DFT results

Task: estimate the hybrid DFT (HSE06) result for Zn on Hf's site in HfZrO4 in Pc (an ordered alloy, in its lowest form at each charge) (remark: not checked against measurements).
Answer: lowest principal value of the elastic dipole tensor for q = -2, E_F = E_VBM (positive = expansive) 0.2 eV, intermediate principal value of the elastic dipole tensor (positive = expansive) for charge state -2, Fermi level at the VBM 5.7 eV and maximum principal elastic dipole, charge -2, E_F − E_VBM = 0 (positive for expansion) 7.8 eV

Task: estimate the DD-r²SCAN result for a Sn dopant on a Si site in Si2N2O in #36 (lowest-energy configuration for each charge state) (remark: not checked against measurements).
Answer: lowest principal elastic dipole moment at charge 0 (positive sign: defect expands the lattice) 7.4 eV, intermediate eigenvalue of the elastic dipole tensor in charge state 0 (positive for lattice expansion) 10.9 eV and maximum eigenvalue of the elastic dipole tensor P_ij for q = 0 (positive = expansive) 13.2 eV

Task: estimate the DFT-PBEsol result for a Pt dopant on an Al site in theta-CuAl2 (remark: not checked against measurements).
Answer: lowest principal value of the force dipole tensor (positive when it dilates the crystal) -6.0 eV, intermediate principal elastic dipole component (sign convention: positive = expansive) -1.8 eV and elastic dipole tensor, max. principal value (> 0 for expansion) 1.0 eV

Task: estimate the hybrid DFT (HSE06) result for a Si-on-N antisite adjacent to an O dopant on a N site in beta-Si3N4 (lowest-energy configuration for each charge state) (remark: not checked against measurements).
Answer: lowest principal elastic dipole moment at charge 0 (positive sign: defect expands the lattice) 3.3 eV, intermediate eigenvalue of the elastic dipole tensor in charge state 0 (positive for lattice expansion) 21.3 eV and maximum eigenvalue of the elastic dipole tensor P_ij for q = 0 (positive = expansive) 27.0 eV

Task: estimate the DD-r²SCAN result for a Si vacancy in 4H-SiC (lowest-energy configuration for each charge state) (remark: the spin is unsure; not checked against measurements).
Answer: lowest principal elastic dipole moment at charge 0 (positive sign: defect expands the lattice) 3.6 eV, intermediate eigenvalue of the elastic dipole tensor in charge state 0 (positive for lattice expansion) 5.7 eV and maximum eigenvalue of the elastic dipole tensor P_ij for q = 0 (positive = expansive) 6.5 eV

Task: estimate the RPBE result for a Ta vacancy adjacent to an In dopant on a Ta site in WC-type TaN (at the lowest point of the migration energy curve) (remark: a rival form or path lies close; not checked against measurements).
Answer: lowest principal value of the force dipole tensor (positive when it dilates the crystal) -10.5 eV, intermediate principal elastic dipole component (sign convention: positive = expansive) 6.3 eV and elastic dipole tensor, max. principal value (> 0 for expansion) 8.7 eV

Q: What does hybrid DFT (HSE06) give for an O vacancy adjacent to a N dopant on an O site in theta-Al2O3 (lowest-energy configuration for each charge state) (remark: not checked against measurements)?
A: The lowest principal value of the elastic dipole tensor for q = +1, E_F = E_VBM (positive = expansive) is 0.9 eV, the intermediate principal value of the elastic dipole tensor (positive = expansive) for charge state +1, Fermi level at the VBM is 3.6 eV and the maximum principal elastic dipole, charge +1, E_F − E_VBM = 0 (positive for expansion) is 9.2 eV.

Q: What does DD-r²SCAN give for an Os dopant on a Hf site in monoclinic HfO2 (lowest-energy configuration for each charge state) (remark: the supercell may bias an open shell's anisotropy; not checked against measurements)?
A: The lowest principal elastic dipole moment at charge 0 (positive sign: defect expands the lattice) is -8.8 eV, the intermediate eigenvalue of the elastic dipole tensor in charge state 0 (positive for lattice expansion) is -0.6 eV and the maximum eigenvalue of the elastic dipole tensor P_ij for q = 0 (positive = expansive) is 3.2 eV.

Q: What does DD-r²SCAN give for a H interstitial defect adjacent to an As-on-B antisite in cubic BAs in #216 (lowest-energy configuration for each charge state) (remark: not checked against measurements)?
A: The lowest principal value of the elastic dipole tensor for q = -1, E_F = E_VBM (positive = expansive) is 17.6 eV, the intermediate principal value of the elastic dipole tensor (positive = expansive) for charge state -1, Fermi level at the VBM is 19.1 eV and the maximum principal elastic dipole, charge -1, E_F − E_VBM = 0 (positive for expansion) is 19.1 eV.

Q: What does hybrid DFT (HSE06) give for an O dopant on a P site in gallium phosphide GaP (lowest-energy configuration for each charge state) (remark: not checked against measurements)?
A: The lowest principal elastic dipole moment at charge 0 (positive sign: defect expands the lattice) is -10.6 eV, the intermediate eigenvalue of the elastic dipole tensor in charge state 0 (positive for lattice expansion) is -10.6 eV and the maximum eigenvalue of the elastic dipole tensor P_ij for q = 0 (positive = expansive) is 0.2 eV.

Q: What does DD-r²SCAN give for a H interstitial defect adjacent to a F dopant on an O site in cubic Sc2O3 in #206 (lowest-energy configuration for each charge state) (remark: the pair may not be bound; not checked against measurements)?
A: The lowest principal value of the elastic dipole tensor for q = +2, E_F = E_VBM (positive = expansive) is 3.0 eV, the intermediate principal value of the elastic dipole tensor (positive = expansive) for charge state +2, Fermi level at the VBM is 4.8 eV and the maximum principal elastic dipole, charge +2, E_F − E_VBM = 0 (positive for expansion) is 7.2 eV.

Task: estimate the hybrid DFT (HSE06) result for a B dopant on a Ga site in gallium nitride GaN (lowest-energy configuration for each charge state) (remark: not checked against measurements).
Answer: lowest principal elastic dipole moment at charge 0 (positive sign: defect expands the lattice) -16.9 eV, intermediate eigenvalue of the elastic dipole tensor in charge state 0 (positive for lattice expansion) -16.9 eV and maximum eigenvalue of the elastic dipole tensor P_ij for q = 0 (positive = expansive) -16.4 eV

Q: What does DFT-PBEsol give for Si on Al's site next to a vacancy of Al in Al in Fm-3m (in the lowest form on its migration path) (remark: a rival form or path lies close; this method missed its lab check)?
A: The lowest principal value of the force dipole tensor (positive when it dilates the crystal) is -4.6 eV, the intermediate principal elastic dipole component (sign convention: positive = expansive) is -3.8 eV and the elastic dipole tensor, max. principal value (> 0 for expansion) is -3.8 eV.

Task: estimate the hybrid DFT (HSE06) result for a Cl dopant on an O site in cubic Y2O3 (lowest-energy configuration for each charge state) (remark: the supercell may bias an open shell's anisotropy; not checked against measurements).
Answer: lowest principal value of the elastic dipole tensor for q = -1, E_F = E_VBM (positive = expansive) 11.1 eV, intermediate principal value of the elastic dipole tensor (positive = expansive) for charge state -1, Fermi level at the VBM 14.6 eV and maximum principal elastic dipole, charge -1, E_F − E_VBM = 0 (positive for expansion) 21.3 eV

Q: What does DFT (r2SCAN) give for a C dopant on a Si site adjacent to a B dopant on a Si site in alpha-quartz SiO2 in #154 (lowest-energy configuration for each charge state) (remark: the pair may not be bound; not checked against measurements)?
A: The lowest principal value of the elastic dipole tensor for q = -1, E_F = E_VBM (positive = expansive) is -12.5 eV, the intermediate principal value of the elastic dipole tensor (positive = expansive) for charge state -1, Fermi level at the VBM is -11.8 eV and the maximum principal elastic dipole, charge -1, E_F − E_VBM = 0 (positive for expansion) is -6.4 eV.

Q: What does hybrid DFT (HSE06) give for a Sn dopant on a Hf site in HfSiO4 in #141 (lowest-energy configuration for each charge state) (remark: not checked against measurements)?
A: The lowest principal elastic dipole moment at charge 0 (positive sign: defect expands the lattice) is -2.7 eV, the intermediate eigenvalue of the elastic dipole tensor in charge state 0 (positive for lattice expansion) is -2.7 eV and the maximum eigenvalue of the elastic dipole tensor P_ij for q = 0 (positive = expansive) is 0.4 eV.